Calculated properties

- bare W(110) slab, reaction HfCl4 → HfCl3* + Cl* at a full inhibitor layer of 1,2-ethanedithiol (bound by ethanedithiol → C2H5S2* + ½ H2; 3.4 per nm²), less one molecule per cell,, 1.48 nm² supercell, gas pressure 10 Pa: transition-state theory on rev-vdW-DF2//r2SCAN+rVV10 (remark: not checked against measurements; an unconfirmed saddle; the product can fall back, so it assumes a further step that takes 1 s; with estimated vibrations) log10 of the net rate per site in s⁻¹, ignoring competing reactions (150 °C) -4.2, log10 of the net rate per site in s⁻¹, ignoring competing reactions (250 °C) -3.3, log10 of the net rate per site in s⁻¹, ignoring competing reactions (350 °C) -2.7
- amorphous Si3N4 film surface with NH2 and NH site densities of 4.3 and 4.3 nm⁻², respectively, reaction [C8H17O3P]H* + HfCl4 → [C8H17O3P]HfCl3* + HCl at a full inhibitor layer of octylphosphonic acid (bound by OctPO3H2 + NH2* → PC8H18O3* + NH3; 4.3 per nm²), 1.16 nm² supercell, gas pressure 10 Pa: transition-state theory on r2SCAN+rVV10 (remark: not checked against measurements; a chelated product may be lower; from a constrained structure, not a true saddle; its edge-sharing tetrahedra may be unusually reactive; one patch of a glass that a learned potential made; the slab has a lower form; the top may be a constrained point on the way into the layer; with estimated vibrations) log10 of the net rate per site in s⁻¹, ignoring competing reactions (150 °C) -15.0, log10 of the net rate per site in s⁻¹, ignoring competing reactions (250 °C) -12.5, log10 of the net rate per site in s⁻¹, ignoring competing reactions (350 °C) -10.7
- amorphous HfO2 with 6.7 OH/nm², reaction [C5H7O2]* + HfCpCl3 → Cl* + [C5H7O2]Hf(C5H5)Cl2* (HfCpCl3 = trichloro(cyclopentadienyl)hafnium) at a full inhibitor layer of acetylacetone (enol) (bound by Hacac + OH* → C5H7O2* + H2O; 3.3 per nm²), less one molecule per cell,, 1.19 nm² supercell, gas pressure 10 Pa: transition-state theory on ωB97M-V//r2SCAN+rVV10 (remark: not checked against measurements; a higher saddle may lie on the way; an unconfirmed saddle; in the adsorbed product the ligand only bridges to the surface; one patch of a glass that a learned potential made; the product can fall back, so it assumes a further step that takes 1 s; with estimated vibrations) log10 of the net rate per site in s⁻¹, ignoring competing reactions (150 °C) -6.9, log10 of the net rate per site in s⁻¹, ignoring competing reactions (250 °C) -8.4, log10 of the net rate per site in s⁻¹, ignoring competing reactions (350 °C) -9.5
- amorphous Al2O3 with 7.2 OH per nm², reaction [C5H7O2]* + MoCl5 → Cl* + [C5H7O2]MoCl4* at a full inhibitor layer of acetylacetone (enol) (bound by Hacac + OH* → C5H7O2* + H2O; 3.6 per nm²), less one molecule per cell,, 1.11 nm² cell, gas at 10 Pa: transition-state theory on HSE06-D3(BJ)//r2SCAN+rVV10 (remark: not checked against measurements; an unconfirmed saddle; its electronic state is in doubt; one patch of a glass that a learned potential made; the product can fall back, so it assumes a further step that takes 1 s; the slab has a lower form; with estimated vibrations) log10 of the net rate per site in s⁻¹, ignoring competing reactions (250 °C) -13.3, log10 of the net rate per site in s⁻¹, ignoring competing reactions (400 °C) -13.4, log10 of the net rate per site in s⁻¹, ignoring competing reactions (550 °C) -13.5